Computed values

Crystal & Case & Method & Remark & Result \\
\hline
magnesium monoxide & Li incorporated on the Mg sublattice complexed with Sc incorporated on the Mg sublattice, charge +1, spin 1/2, about Cs symmetry, nucleus: O with 5 Mg at 2.14 to 2.21 Å and 1 Li at 2.32 Å, with the most spin & PBEsol on HSE06 geometries & HSE06, which gave the structure, may spread the hole too far & isotropic hyperfine parameter a for ¹⁷O -12.5 MHz; uniaxial hyperfine constant b of the oxygen-17 nucleus (A∥ = a + 2b) -47.6 MHz; CQ(¹⁷O) -5.78 MHz; net spin within the atom's Voronoi cell 0.323 electrons \\
α-aluminum(III) oxide & Hf incorporated on the Al sublattice complexed with Hf incorporated on the Al sublattice, charge +1, spin 1/2, about D3 symmetry, nucleus: O with 4 Al at 1.87 to 1.98 Å, 3.59 Å from the atom with the most spin, mean of 3 alike & r2SCAN on HSE06 geometries & in a test radical the isotropic part was over 25% off the all-electron value & isotropic hyperfine parameter a for ¹⁷O -1.15 MHz; uniaxial hyperfine constant b of the oxygen-17 nucleus (A∥ = a + 2b) -0.19 MHz \\
monoclinic hafnium(IV) oxide & vanadium incorporated on the Hf sublattice, charge -1, spin 1, about C1 symmetry, nucleus: O with 2 Hf at 2.02 to 2.08 Å and 1 V at 2.05 Å, 2.05 Å from the atom with the most spin & r2SCAN on HSE06 geometries & in a test radical the isotropic part was over 25% off the all-electron value & isotropic hyperfine parameter a for ¹⁷O 0.88 MHz; uniaxial hyperfine constant b of the oxygen-17 nucleus (A∥ = a + 2b) -1.38 MHz \\
m-zirconium(IV) oxide & Cl incorporated on the O sublattice complexed with F incorporated on the O sublattice, charge +1, spin 1/2, on the O site with 3 Zr at a mean 2.09 Å and the O site with 3 Zr at a mean 2.09 Å, about C1 symmetry, nucleus: O with 4 Zr at 2.11 to 2.29 Å, 2.11 Å from the atom with the most spin & HSE & - & isotropic hyperfine parameter a for ¹⁷O 1.30 MHz; uniaxial hyperfine constant b of the oxygen-17 nucleus (A∥ = a + 2b) -7.78 MHz; CQ(¹⁷O) -0.56 MHz; EFG asymmetry parameter η 0.68; net spin within the atom's Voronoi cell 0.077 electrons; net p-electron spin within the atom's projector augmented-wave sphere 0.020 electrons \\